{"compound": "Ga2O3 with an amorphous structure", "system": "Ga atom (neighbours O at 1.81, 1.83, 1.84 and 2.02 Å; nearest metal Ga at 2.88 Å; 4.67 Å from the defect) at an O vacancy holding one H (charge 0; as H on metal; the missing O was bonded to 3 Ga; nearest metals Ga at 1.8 Å, Ga at 2.0 Å, Ga at 2.6 Å, Ga at 2.7 Å and Ga at 3.0 Å)", "method": "LAK on r²SCAN geometries", "remark": "not checked against measurements; a learned potential made the glass; it may ionize in a larger cell; the isotropic part lacks core polarization; this form is never the stable one in HSE06", "isotropic ⁶⁹Ga hyperfine coupling [MHz]": 165, "principal ⁶⁹Ga hyperfine value (smallest in size) [MHz]": 157, "principal ⁶⁹Ga hyperfine value (middle in size) [MHz]": 158, "principal ⁶⁹Ga hyperfine value (largest in size) [MHz]": 180}
{"compound": "amorphous InGaZnO4 of low density (4.75 g/cm³)", "system": "Ga atom (neighbours O at 1.80, 1.86 and 1.88 Å; nearest metal Zn at 2.79 Å; 1.78 Å from the defect) with the most spin in its sphere at an O vacancy (charge +1; the missing O was bonded to 2 In and 1 Ga; nearest metals Ga at 1.8 Å, In at 2.3 Å, In at 2.6 Å, Zn at 2.7 Å and Ga at 3.1 Å)", "method": "DFT-r2SCAN", "remark": "not checked against measurements; a learned potential made the glass; this method's Ga and In couplings were 30 to 70% too small in two measured radicals; the isotropic part lacks core polarization; this form is never the stable one in HSE06", "isotropic ⁶⁹Ga hyperfine coupling [MHz]": 1758, "principal ⁶⁹Ga hyperfine value (smallest in size) [MHz]": 1692, "principal ⁶⁹Ga hyperfine value (middle in size) [MHz]": 1694, "principal ⁶⁹Ga hyperfine value (largest in size) [MHz]": 1887}
{"compound": "amorphous Ga-Zn oxide (Ga:Zn = 5:1)", "system": "Ga atom (neighbours O at 1.79, 1.83, 1.89 and 1.89 Å; nearest metal Ga at 3.00 Å; 4.53 Å from the defect) at an O vacancy holding one H (charge 0; as H on metal; the missing O was bonded to 2 Ga and 1 Zn; nearest metals Ga at 1.8 Å, Ga at 2.0 Å, Zn at 2.4 Å, Ga at 3.1 Å and Ga at 3.1 Å)", "method": "LAK on r²SCAN geometries", "remark": "not checked against measurements; a learned potential made the glass; the isotropic part lacks core polarization; this form is never the stable one in HSE06", "isotropic ⁶⁹Ga hyperfine coupling [MHz]": 53.5, "principal ⁶⁹Ga hyperfine value (smallest in size) [MHz]": 49.6, "principal ⁶⁹Ga hyperfine value (middle in size) [MHz]": 50.3, "principal ⁶⁹Ga hyperfine value (largest in size) [MHz]": 60.7}